When CoGa(110) [Pm3̄m] on a GaAs(110) [F4̄3m] substrate is calculated with r2SCAN+rVV10 (remark: this method failed a lab check: work of separation), the work of separation (WoS) is 1.50 J/m^2.
When AgInS₂(110) [I4̄2d] on an InI(111) [Cmcm] substrate is calculated with r2SCAN+rVV10, the work of separation (WoS) is 0.529 J/m^2, the smallest cross-interface atomic separation is 2.87 angstrom and the interfacial dipole is 0.610 eV.
When PrCd(100) [Pm3̄m] on a PbZrO₃(001) [Pbam] substrate is calculated with r2SCAN+rVV10, the smallest cross-interface atomic separation is 2.39 angstrom and the interfacial dipole is 0.162 eV.
When AlGaN₂(010) [Pmc2₁] [wurtzite (10-10)] on a Cu₂O(111) [Pn3̄m] substrate is calculated with r2SCAN+rVV10, the work of separation (WoS) is 2.38 J/m^2, the smallest cross-interface atomic separation is 1.89 angstrom and the interfacial dipole is 0.0264 eV.
When the TlSe(110) [I4/mcm]/InP(110) [F4̄3m] interface is calculated with r2SCAN+rVV10 with HSE06 band edges, the valence band offset (TlSe relative to InP) is 0.186 eV and the conduction band offset (TlSe relative to InP) is -0.673 eV.
When P21/m Nb2Se3(10-1) on P63/mmc Mg(10-10) is calculated with r2SCAN+rVV10, the work of separation (WoS) is 0.816 J/m^2, the smallest cross-interface atomic separation is 2.54 angstrom and the work function of Nb₂Se₃ minus that of Mg is 1.18 eV.
When Fd-3m CoCr2O4(111) on 4H SiC(10-10) is calculated with r2SCAN+rVV10, the work of separation (WoS) is 2.63 J/m^2, the smallest cross-interface atomic separation is 1.56 angstrom and the interfacial dipole is -0.482 eV.
We ran r2SCAN+rVV10 on V₃S(110) [I4̄2m] on a BaMgF₄(010) [Cmc2₁] substrate and found that its smallest cross-interface atomic separation is 2.07 angstrom and its interfacial dipole is 0.785 eV.
We ran r2SCAN+rVV10 on R-3m Sb(0001) on Fm-3m Pt(111) and found that its work of separation (WoS) is 2.20 J/m^2, its smallest cross-interface atomic separation is 2.52 angstrom and its work function of Sb minus that of Pt is -1.74 eV.
When PtSSe on MoSeS is calculated with r2SCAN+rVV10, the interfacial binding energy (Eb) is 16.1 meV/Å², the separation between the two sheets is 3.42 angstrom and the interfacial dipole is -0.0601 eV.
When amorphous Y₀.₆B₀.₄O₁.₅ on top of 4H-SiC is calculated with r2SCAN with hybrid band edges (remark: a learned potential made the glass), the valence band offset (barrier for holes) is 2.40 eV.
When the (01-12) surface of BaZnO2 (P3121) is calculated with DFT (r2SCAN), the surface energy per unit area is 0.84 J/m^2.
We ran DFT (r2SCAN) on a HfSi/Si(001) Schottky contact and found that its areal energy density of the interface is 1.82 J/m^2.
We ran r2SCAN+rVV10 with HSE06 band edges on HfSiO₄(110) [I4₁/amd] with a PdAs₂(100) [Pa3̄] overlayer (remark: this method failed a lab check: a barrier's change between two metals on one substrate) and found that its barrier height ΦBn is 3.08 eV and its barrier height ΦBp is 4.21 eV.
When Ru(0001) on SrO(001) (rock salt structure) is calculated with r2SCAN+rVV10, the separation between the metal and substrate slabs is 2.52 angstrom.
We ran r2SCAN+rVV10 with HSE06 band edges on the InPS₄(100) [I4̄]/BaSnO₃(100) [Pm3̄m] interface and found that its valence band offset (InPS₄ relative to BaSnO₃) is -0.692 eV and its conduction band offset (InPS₄ relative to BaSnO₃) is 0.190 eV.